Crystal  System  Theory  Remark  Result
Si–H bond cleavage by H2O in the Si(GeH3)F2–H cluster model of SiGe in aqueous solution  3 further explicit waters, in pure water, an alternative to the lowest path found, associative path  LC-ωPBE-D3(BJ)/SMD//B3LYP-D4  this method missed its lab check; rough, as a constrained structure stands in for a saddle  Gibbs free energy of activation ΔG‡ at 25 °C for the greatest climb from the reactants or any previously reached minimum 70.4 kJ mol⁻¹
the aqueous cleavage of the Si-O bond of Si(OH)3-OAs(OH)2 (a cluster model of arsenic-doped oxide) by HF with H3O⁺  3 further explicit waters, etchant at 1 mol/L, its parts already together, associative path  PBE0-D3(BJ)/SMD//B3LYP-D4  this method missed its lab check  Gibbs free energy of activation ΔG‡ at 25 °C for the greatest climb from the reactants or any previously reached minimum 52.6 kJ mol⁻¹; log10 of the per-bond transition state theory rate in s⁻¹ at 25 °C with 1 M preformed etchant complex 3.6
In–O bond cleavage by F⁻ in the indium silicate cluster model In(OH)2(H2O)-OSi(OH)3 in aqueous solution  3 further explicit waters, etchant at 1 mol/L, a path on which the metal first binds the new group  ωB97M-V/SMD//B3LYP-D4  this method missed its lab check; the metal has fewer neighbors than in many solids, so may react far more easily than its film; the metal may hold too few waters; ωB97M-V's barriers on metals are below measured ones; forms with a further bridge, which can be much lower, were left out  Gibbs free energy of activation ΔG‡ at 25 °C for the greatest climb from the reactants or any previously reached minimum 38.6 kJ mol⁻¹; common logarithm of the transition-state theory (TST) rate per bond per second in 1 molar etchant at 25 °C 6.0
the aqueous cleavage of the Ge-Ge bond of Ge(GeH3)3-GeH3 (a cluster model of germanium) by HF2⁻  3 further explicit waters, etchant at 1 mol/L, direct path with no adduct  r2SCAN-D4/SMD//B3LYP-D4  this method missed its lab check; ωB97M-V's barriers for Ge and SiGe are far above those from measured etch rates  Gibbs free energy of activation ΔG‡ at 25 °C for the greatest climb from the reactants or any previously reached minimum 169.1 kJ mol⁻¹; common logarithm of the transition-state theory (TST) rate per bond per second in 1 molar etchant at 25 °C -16.8
Si–C scission (cluster: Si(OH)3-CH3, model for: low-k OSG, etchant: aq. HF2⁻)  3 further explicit waters, etchant at 1 mol/L, an alternative to the lowest path found, associative path  LC-ωPBE-D3(BJ)/SMD//B3LYP-D4  this method missed its lab check  Gibbs free energy of activation ΔG‡ at 25 °C for the greatest climb from the reactants or any previously reached minimum 166.4 kJ mol⁻¹
the aqueous cleavage of the Si-O bond of Si(NHSiH3)2(OH)-OSiH3 (a cluster model of silicon oxynitride) by HF with H3O⁺  3 further explicit waters, etchant at 1 mol/L, its parts already together, associative path  ωB97M-V/SMD//B3LYP-D4  this method missed its lab check  Gibbs free energy of activation ΔG‡ at 25 °C for the greatest climb from the reactants or any previously reached minimum 40.6 kJ mol⁻¹; log10 of the per-bond transition state theory rate in s⁻¹ at 25 °C with 1 M preformed etchant complex 5.7
the aqueous cleavage of the Si-O bond of Si(OH)F2-OSiH3 (a cluster model of SiO2) by acetic acid  3 further explicit waters, etchant at 1 mol/L, an alternative to the lowest path found, associative path  r2SCAN-D4/SMD//B3LYP-D4  this method missed its lab check  Gibbs free energy of activation ΔG‡ at 25 °C for the greatest climb from the reactants or any previously reached minimum 72.3 kJ mol⁻¹
the aqueous cleavage of the Si-O bond of Si(OSiH3)(OH)2-OH (a cluster model of SiO2) by F⁻  3 further explicit waters, etchant at 1 mol/L, an alternative to the lowest path found, associative path  PBE0-D3(BJ)/SMD//B3LYP-D4  this method missed its lab check  Gibbs free energy of activation ΔG‡ at 25 °C for the greatest climb from the reactants or any previously reached minimum 85.6 kJ mol⁻¹
H3O⁺-promoted acid hydrolysis of the Si–N bond at the Si(OH)2-NH unit of the silicon nitride model ring Si(OH)2NH(SiH2NH)3 in water  3 further explicit waters, etchant at 1 mol/L, an alternative to the lowest path found, associative path  r2SCAN-D4/SMD//B3LYP-D4  this method missed its lab check; ωB97M-V's Si-N barriers are far below those from measured etch rates  Gibbs free energy of activation ΔG‡ at 25 °C for the greatest climb from the reactants or any previously reached minimum 54.6 kJ mol⁻¹
cleavage of the Si–F bond in Si(SiH3)3–F (a cluster model of halogen-etched silicon) by NH3 in aqueous solution  3 further explicit waters, etchant at 1 mol/L, associative path  DLPNO-CCSD(T)/CBS//B3LYP-D4 plus ωB97M-V/SMD solvation  this method missed its lab check  Gibbs free energy of activation ΔG‡ at 25 °C for the greatest climb from the reactants or any previously reached minimum 88.7 kJ mol⁻¹; common logarithm of the transition-state theory (TST) rate per bond per second in 1 molar etchant at 25 °C -2.7
breaking of the Si-O bond of Si(OH)3-OH with H3PO4 as the aqueous etchant  3 further explicit waters, etchant at 1 mol/L, an alternative to the lowest path found, associative path  r2SCAN-D4/SMD//B3LYP-D4  this method missed its lab check  Gibbs free energy of activation ΔG‡ at 25 °C for the greatest climb from the reactants or any previously reached minimum 50.9 kJ mol⁻¹
aqueous YF2(H2O)-OY(OH)2(H2O) + F⁻ reaction (Y–O cleavage, Y2O3 cluster model)  3 further explicit waters, etchant at 1 mol/L, an alternative to the lowest path found, a path on which the metal first binds the new group  r2SCAN-D4/SMD//B3LYP-D4  this method missed its lab check; the metal has fewer neighbors than in many solids, so may react far more easily than its film; the metal may hold too few waters; ωB97M-V's barriers on metals are below measured ones; forms with a further bridge, which can be much lower, were left out  Gibbs free energy of activation ΔG‡ at 25 °C for the greatest climb from the reactants or any previously reached minimum 42.6 kJ mol⁻¹
cleavage of the Si–Br bond in Si(SiH3)3–Br (a cluster model of halogen-etched silicon) by HF in aqueous solution  2 further explicit waters, etchant at 1 mol/L, associative path  LC-ωPBE-D3(BJ)/SMD//B3LYP-D4  this method missed its lab check  Gibbs free energy of activation ΔG‡ at 25 °C for the greatest climb from the reactants or any previously reached minimum 54.4 kJ mol⁻¹; common logarithm of the transition-state theory (TST) rate per bond per second in 1 molar etchant at 25 °C 3.3
cleavage of the Ga–N bond by H2SO4 in water for the Ga(OH)2(H2O)-NHGa(OH)2(H2O) cluster model of GaN  3 further explicit waters, etchant at 1 mol/L, its parts already together, a path on which the metal first binds the new group  LC-ωPBE-D3(BJ)/SMD//B3LYP-D4  this method missed its lab check; the metal has fewer neighbors than in many solids, so may react far more easily than its film; the metal may hold too few waters; ωB97M-V's barriers on metals are below measured ones; forms with a further bridge, which can be much lower, were left out  Gibbs free energy of activation ΔG‡ at 25 °C for the greatest climb from the reactants or any previously reached minimum 68.1 kJ mol⁻¹; log10 of the per-bond transition state theory rate in s⁻¹ at 25 °C with 1 M preformed etchant complex 0.9
Ge-Ge bond cleavage by NH3 in the germanium cluster model GeH2(GeH3)-GeH3 in water  3 further explicit waters, etchant at 1 mol/L, an alternative to the lowest path found, direct path with no adduct  r2SCAN-D4/SMD//B3LYP-D4  this method missed its lab check; rough, as a constrained structure stands in for a saddle; ωB97M-V's barriers for Ge and SiGe are far above those from measured etch rates  Gibbs free energy of activation ΔG‡ at 25 °C for the greatest climb from the reactants or any previously reached minimum 149.6 kJ mol⁻¹
the aqueous cleavage of the Si-N bond of Si(NH2)2(OH)-NH2 (a cluster model of silicon nitride) by acid hydrolysis with H3O⁺  3 further explicit waters, etchant at 1 mol/L, an alternative to the lowest path found, associative path  r2SCAN-D4/SMD//B3LYP-D4  this method missed its lab check; a structure keeps a stray imaginary mode; ωB97M-V's Si-N barriers are far below those from measured etch rates  Gibbs free energy of activation ΔG‡ at 25 °C for the greatest climb from the reactants or any previously reached minimum 34.2 kJ mol⁻¹
H3O⁺-promoted acid hydrolysis of the Si–O bond of the SiF3–OB(OH)2 cluster in water (model of borosilicate glass)  3 further explicit waters, etchant at 1 mol/L, an alternative to the lowest path found, associative path  ωB97M-V/SMD//B3LYP-D4  this method missed its lab check; rough, as a constrained structure stands in for a saddle; probably too high, as the hydronium must stay beside the bond  Gibbs free energy of activation ΔG‡ at 25 °C for the greatest climb from the reactants or any previously reached minimum 71.9 kJ mol⁻¹
the aqueous cleavage of the Si-H bond of Si(OSiH3)3-H (a cluster model of silicon's native oxide) by water (helped by H3PO4)  3 further explicit waters, etchant at 1 mol/L, an alternative to the lowest path found, associative path  ωB97M-V/C-PCM//B3LYP-D4  this method missed its lab check  Gibbs free energy of activation ΔG‡ at 25 °C for the greatest climb from the reactants or any previously reached minimum 126.1 kJ mol⁻¹
cleavage of the Si–Ge bond by HF in water for the SiH(GeH3)2-GeH3 cluster model of SiGe  3 further explicit waters, etchant at 1 mol/L, associative path  LC-ωPBE-D3(BJ)/SMD//B3LYP-D4  this method missed its lab check; ωB97M-V's barriers for Ge and SiGe are far above those from measured etch rates  Gibbs free energy of activation ΔG‡ at 25 °C for the greatest climb from the reactants or any previously reached minimum 122.6 kJ mol⁻¹; common logarithm of the transition-state theory (TST) rate per bond per second in 1 molar etchant at 25 °C -8.7
wet-etch step in which HF and H3O⁺ in water jointly break the Sc-O bond of the Sc2O3 cluster model Sc(OH)2(H2O)-OSc(OH)2(H2O)  3 further explicit waters, etchant at 1 mol/L, its parts already together, an alternative to the lowest path found, a path on which the metal first binds the new group  LC-ωPBE-D3(BJ)/SMD//B3LYP-D4  this method missed its lab check; the metal has fewer neighbors than in many solids, so may react far more easily than its film; the metal may hold too few waters; ωB97M-V's barriers on metals are below measured ones; forms with a further bridge, which can be much lower, were left out  Gibbs free energy of activation ΔG‡ at 25 °C for the greatest climb from the reactants or any previously reached minimum 59.2 kJ mol⁻¹
Ga(OH)2(H2O)–OGa(OH)2(H2O) + H2O (aqueous Ga–O cleavage, Ga2O3 cluster model)  3 further explicit waters, in pure water, hydrolysis  PBE0-D3(BJ)/SMD//B3LYP-D4  this method missed its lab check; the metal has fewer neighbors than in many solids, so may react far more easily than its film; the metal may hold too few waters; ωB97M-V's barriers on metals are below measured ones; forms with a further bridge, which can be much lower, were left out  Gibbs free energy of activation ΔG‡ at 25 °C for the greatest climb from the reactants or any previously reached minimum 36.2 kJ mol⁻¹; log10 of the per-bond transition state theory rate in s⁻¹ at 25 °C in pure H2O 6.5
the aqueous cleavage of the Si-O bond of Si(OSiH3)(OH)2-OH (a cluster model of SiO2) by HF2⁻  3 further explicit waters, etchant at 1 mol/L, associative path  ωB97M-V/SMD//B3LYP-D4  this method missed its lab check  Gibbs free energy of activation ΔG‡ at 25 °C for the greatest climb from the reactants or any previously reached minimum 46.1 kJ mol⁻¹; common logarithm of the transition-state theory (TST) rate per bond per second in 1 molar etchant at 25 °C 4.7; log_10 of the per-bond second-order Eyring rate constant (M⁻¹ s⁻¹) at 25 °C in the dilute limit 4.7
cleavage of the Si–Si bond in the Si cluster model Si(SiH3)(OH)2-SiH3 by NH3 in water  3 further explicit waters, etchant at 1 mol/L, associative path  LC-ωPBE-D3(BJ)/SMD//B3LYP-D4  this method missed its lab check  Gibbs free energy of activation ΔG‡ at 25 °C for the greatest climb from the reactants or any previously reached minimum 103.9 kJ mol⁻¹; common logarithm of the transition-state theory (TST) rate per bond per second in 1 molar etchant at 25 °C -5.4
breaking of the Si-O bond of Si(OH)F2-OH with HF as the aqueous etchant  3 further explicit waters, etchant at 1 mol/L, associative path  PBE0-D3(BJ)/SMD//B3LYP-D4  this method missed its lab check  Gibbs free energy of activation ΔG‡ at 25 °C for the greatest climb from the reactants or any previously reached minimum 33.8 kJ mol⁻¹; common logarithm of the transition-state theory (TST) rate per bond per second in 1 molar etchant at 25 °C 6.9